Calculated properties

HSE06 ΔSCF on r2SCAN+rVV10 geometries predicts that a Sn atom (in C7H19N2Sn; bonded to 2 N and C, and to 2 O of the surface) of the adsorbed product of the step O-H* + Sn(iPr)(NMe2)3 → O-Sn(iPr)(NMe2)2* + HNMe2 on hydroxylated wurtzite ZnO(0001), with 5.6 bridging OH per nm² (coverage 0.92 per nm²) (remark: its lab check passed, but had no case like this; the slab has an unscreened polarization field; the slab's own field lowers the top's lines by roughly 0.2 eV against the substrate's; its calibration, in a metal, may not carry over; the product may have lower forms) has a core-level Sn 3d5/2 binding energy (from the vacuum level of the adsorbate-free surface, calibrated to one measured line) of 489.55 eV.